LaNi (space group Cmcm) by HSE06 -> ΔEf -0.31 eV/atom; vs experimental value: formation enthalpy -49.6 kJ/mol (298 K, high temperature calorimetry)